DFT results

According to r²SCAN+rVV10, a 4-atom Mg cluster on Si(111), with one CH3 on each top Si atom (unreacted with the surface) (remark: this method missed its lab check) has a heaped or upright minus flat-lying energy difference of -0.63 eV.